1. an isolated pair of neutral Ti and Mn atoms, lowest electronic state found, relative to the separate atoms: scalar-relativistic LDA (remark: not checked against measurements) interatomic potential energy U(r) at r = 0.5 Å 1019.0 eV, interatomic potential energy U(r) at r = 0.6 Å 521.0 eV, interatomic potential energy U(r) at r = 0.7 Å 273.1 eV, interatomic potential energy U(r) at r = 0.8 Å 148.2 eV, interatomic potential energy U(r) at r = 0.9 Å 82.21 eV, interatomic potential energy U(r) at r = 1 Å 44.90 eV
2. an isolated pair of neutral Ni and Ge atoms, lowest electronic state found, relative to the separate atoms: scalar-relativistic ωB97M-V (remark: not checked against measurements) interatomic potential energy U(r) at r = 0.25 Å 9273.4 eV, interatomic potential energy U(r) at r = 0.3 Å 6059.8 eV, interatomic potential energy U(r) at r = 0.35 Å 4101.2 eV, interatomic potential energy U(r) at r = 0.4 Å 2760.9 eV, interatomic potential energy U(r) at r = 0.45 Å 1920.0 eV, interatomic potential energy U(r) at r = 0.5 Å 1382.1 eV